Within a mean-field microkinetic model on RPBE//rev-vdW-DF2 (worse than guessing on published processes), TiSi2 thermal ALD using TiF4 as the first precursor and SiH4 as the second, on the Si/Ti-terminated C54-TiSi2(131) substrate (a < b < c) (doses: 10 Pa for 2 s then 100 Pa for 10 s, with 5 s purges) (remark: this model missed its lab check; some by-products' volatility is assumed; saturation is unsure, as dense layers rebuild the surface; no growth of TiSi2; that may be false, as this functional puts deposition too far uphill) is found to have a net GPC (Si, 100 °C) of 0.00 atoms/nm², a net GPC (Ti, 100 °C) of 0.00 atoms/nm², a net GPC (Si, 200 °C) of 0.00 atoms/nm², a net GPC (Ti, 200 °C) of 0.00 atoms/nm², a net GPC (Si, 300 °C) of 0.00 atoms/nm² and a net GPC (Ti, 300 °C) of 0.00 atoms/nm².
interstitial O near the interface of SiO2 on Si3N4 (1.5 Å into the amorphous Si3N4 from interface 2, bonded to 3 Si at charge +2, bonded to 2 Si at charge -2) was studied in TASK (remark: one site in one model; the defect moves or rebonds away from this site; its depth differs with its charge; the same calculation in HSE06 missed its lab check), where its thermodynamic transition level ε(0/-2) relative to the valence band maximum of amorphous Si3N4 equals 1.21 eV.
An ordered monolayer of the phosphonic acid C6H6F9O3P (R-PO(OH)2 → RPO3H* + H*, R = 1H,1H,2H,2H-perfluorohexyl, H* on a surface anion) on uncoated rutile-phase SnO2(110) was studied in BEEF-vdW on rev-vdW-DF2 geometries (remark: not checked against measurements; sensitive to the slab's thickness; a small difference, which magnifies errors; at one density or more, protons moved, so the layer isn't quite the equation's product), where its energy change per molecule added on taking the packing density from 1.86 to 2.33 per nm² (negative if energy is released) equals -3.2 eV.
Within PBEsol on HSE06 geometries, Fe on Ga's site next to Li on Ga's site in wurtzite GaN in P63mc (charge 0, spin 5/2, about C1 symmetry, nucleus: Ga with 4 N at 1.93 to 1.95 Å, 4.51 Å from the atom with the most spin) (remark: the ground state is unsure; may be spin-contaminated; not a gapped ground state in this method; the isotropic part lacks core polarization) is found to have a ⁶⁹Ga isotropic hyperfine coupling of -14.8 MHz and a b(⁶⁹Ga) (axial hf term, A∥ = a + 2b) of 0.47 MHz.
C on O's site next to interstitial Cu in α-quartz SiO2 in P3221 (in its lowest form at each charge) was studied in r2SCAN (remark: the spin is unsure; the supercell may bias an open shell's anisotropy; not checked against measurements), where its minimum principal component of the elastic dipole tensor, charge state +1, Fermi level at the valence band maximum (positive for expansion) equals 1.9 eV, its P_2 (principal elastic dipole components ordered P_1 ≤ P_2 ≤ P_3, positive = expansive), q = +1, E_F = E_VBM equals 2.2 eV and its P_max(q = +1, E_F = E_VBM), largest eigenvalue of the elastic dipole tensor (positive = expansion) equals 8.0 eV.
Within r2SCAN ΔSCF, a W atom (bonded to 1 O at 2.24 Å and 10 W at 2.65 to 3.28 Å; bonded to the added W; in the electrode's outer plane) at W on Al's site (2.4 Å into the amorphous Al2O3 from the electrode's outer plane) in a stack of W(110)/amorphous Al2O3/W(110) with an excess of 6.2 O atoms nm⁻² (remark: atoms' shifts narrowly missed their lab check; one small model of the interface; the stack has a lower, rebuilt form; includes a wider rearrangement of the stack) is found to have a change in the same atom's W 4f binding energy on introducing the defect of -0.14 eV.
a shorted capacitor of polar (Pca21) Hf0.5Zr0.5O2 (001) between Mo(110) electrodes (8 cation planes thick, ordered alloy, bcc Mo strained to fit the film, abrupt single-domain model, polarization counted from cubic fluorite, with Hf in place of all the outermost cations at its top interface, polarized away from the top interface) was studied in TASK on r2SCAN+rVV10 geometries (remark: the same calculation in HSE06 missed its lab check), where its n-type SBH (polarization away from the interface) equals 1.86 eV, its φ_Bn at the interface where P points from the film into the electrode equals 1.94 eV, its hole barrier height for polarization directed away from the interface equals 3.47 eV and its hole SBH at the interface on the head side of the polarization vector equals 3.40 eV.
Within harmonic transition-state theory on RPBE//rev-vdW-DF2, H2* → 2 H* on aluminum-terminated Al3Ta(110) precovered with 10.0 carbon atoms per square nanometre (1.4 nm² cell) (remark: the surface itself rearranges; the layer rearranges into a lower form than its reference; counts from the reactant's rearranged layer; may include a further rebuilding of the surface; a lower path may have been missed) is found to have a lg(k_fwd/s⁻¹) at 200 °C of 5.2, a lg(k_fwd/s⁻¹) at 300 °C of 6.0 and a lg(k_fwd/s⁻¹) at 400 °C of 6.5.